| Crystal | Symmetry | Case | Method | Remark | Result |
|---|---|---|---|---|---|
| Pd5Ag2 | C2/c | (001) surface, 10.7 Å film | r2SCAN-L | doubtful: it includes the strain energy of another functional's geometry | surface energy γ 1.5 J/m^2 |
| Mg4SSe3 | Pmn21, No. 31 | As-for-S substitution, 1 in 8 | HISS | - | calculated largest energy gap near the Fermi level 1.892 eV; calculated HOMO-LUMO gap 1.793 eV; total magnetic moment per cell 1 Bohr magnetons; largest local magnetic moment (spin contribution) 0.445 Bohr magnetons |
| Mo5RuIrAl | Pmm2, No. 25 | neutral missing Ir atom, 32-atom cell | GGA-PBEsol | - | near-Fermi-level density of states (DOS, window half-width ≈ 0.4 eV) 0.746 states/eV per atom |
| PtPdAgAl | P4mm, No. 99 | - | optB88-vdW | - | near-Fermi-level density of states (DOS, window half-width ≈ 0.4 eV) 0.269 states/eV per atom |